InGa2N3 (Cmc21)
functional: r²SCAN
bulk modulus: 176 GPa

Na2FeO4 (Cmcm)
functional: r²SCAN+U
bulk modulus: 45 GPa

Mo2Zn9Al3 (P-3m1)
functional: r²SCAN
bulk modulus: 113 GPa

CaLa4N4 (I4/m)
functional: r²SCAN
bulk modulus: 82 GPa

Ni3Pt2 (P-1)
functional: r²SCAN
bulk modulus: 220 GPa

ScFe2NiC (P4/mmm)
functional: r²SCAN
bulk modulus: 156 GPa

BaAg2SiTe2Se2 (C2)
functional: r²SCAN+rVV10
bulk modulus: 36 GPa

ZrTi2Al5 (I4/mmm)
functional: r²SCAN
bulk modulus: 115 GPa

AlTiW2O8 (P-1)
functional: r²SCAN+U
bulk modulus: 232 GPa

Ta3GeN (Cmcm)
functional: r²SCAN
bulk modulus: 249 GPa

Co2F5 (Cc)
functional: r²SCAN+U
bulk modulus: 61 GPa

Ba3In4Al2 (C2/m)
functional: r²SCAN
bulk modulus: 35 GPa